Calculations on MoH2Cp2 adsorbed on Mo(321) with detailed balance with unit sticking on optB88-vdW//rev-vdW-DF2 (remark: the same calculation in rev-vdW-DF2 missed its lab check on binding energies) yield a log₁₀ of the desorption rate coefficient in s⁻¹ at 200 °C of -29.7, a log₁₀ of the desorption rate coefficient in s⁻¹ at 300 °C of -21.5 and a log₁₀ of the desorption rate coefficient in s⁻¹ at 400 °C of -15.8. With detailed balance with unit sticking on rev-vdW-DF2, we obtain for CH3CH2CH2CH3(ads) on Ru(10-11) (remark: this method missed its lab check on binding energies) a log₁₀ of the desorption rate coefficient in s⁻¹ at 200 °C of 9.7, a log₁₀ of the desorption rate coefficient in s⁻¹ at 300 °C of 10.7 and a log₁₀ of the desorption rate coefficient in s⁻¹ at 400 °C of 11.4. With detailed balance with unit sticking on r²SCAN+rVV10//rev-vdW-DF2, we obtain for HI adsorbed on the Si-terminated (112) surface of tetragonal MoSi2 (remark: the same calculation in rev-vdW-DF2 missed its lab check on binding energies; some starts fell apart, so it may be short-lived) a log₁₀ of the desorption rate coefficient in s⁻¹ at 200 °C of 11.4, a log₁₀ of the desorption rate coefficient in s⁻¹ at 300 °C of 11.9 and a log₁₀ of the desorption rate coefficient in s⁻¹ at 400 °C of 12.2. Calculations on SiH3Br adsorbed on the silicon-terminated (021) face of the C49 polymorph of TiSi2 (a axis shortest, b axis longest) with detailed balance with unit sticking on r²SCAN+rVV10//rev-vdW-DF2 (remark: the same calculation in rev-vdW-DF2 missed its lab check on binding energies; some starts fell apart, so it may be short-lived) yield a log₁₀ of the desorption rate coefficient in s⁻¹ at 200 °C of 13.2, a log₁₀ of the desorption rate coefficient in s⁻¹ at 300 °C of 13.6 and a log₁₀ of the desorption rate coefficient in s⁻¹ at 400 °C of 13.9. With detailed balance with unit sticking on r²SCAN+rVV10//rev-vdW-DF2, we obtain for CH2CCHCCH adsorbed on the Al/Ni termination of NiAl(110) (remark: the same calculation in rev-vdW-DF2 missed its lab check on binding energies) a log₁₀ of the desorption rate coefficient in s⁻¹ at 200 °C of -16.5, a log₁₀ of the desorption rate coefficient in s⁻¹ at 300 °C of -10.1 and a log₁₀ of the desorption rate coefficient in s⁻¹ at 400 °C of -5.7. With detailed balance with unit sticking on rev-vdW-DF2, we obtain for Hhfac adsorbed on Ir(111) (Hhfac: hexafluoroacetylacetone (enol)) (remark: this method missed its lab check on binding energies) a log₁₀ of the desorption rate coefficient in s⁻¹ at 200 °C of 1.7, a log₁₀ of the desorption rate coefficient in s⁻¹ at 300 °C of 4.8 and a log₁₀ of the desorption rate coefficient in s⁻¹ at 400 °C of 7.0. With detailed balance with unit sticking on optB88-vdW//rev-vdW-DF2, we obtain for CH3Cl(ads) on Rh(111) (remark: the same calculation in rev-vdW-DF2 missed its lab check on binding energies) a log₁₀ of the desorption rate coefficient in s⁻¹ at 200 °C of 8.9, a log₁₀ of the desorption rate coefficient in s⁻¹ at 300 °C of 9.9 and a log₁₀ of the desorption rate coefficient in s⁻¹ at 400 °C of 10.6. Calculations on AlH2Cl adsorbed on Al-terminated γ-TiAl(110) with detailed balance with unit sticking on RPBE//rev-vdW-DF2 (remark: the same calculation in rev-vdW-DF2 missed its lab check on binding energies; a bond is so stretched that an adsorbate may be little more than its pieces) yield a log₁₀ of the desorption rate coefficient in s⁻¹ at 200 °C of 1.0, a log₁₀ of the desorption rate coefficient in s⁻¹ at 300 °C of 3.8 and a log₁₀ of the desorption rate coefficient in s⁻¹ at 400 °C of 5.7.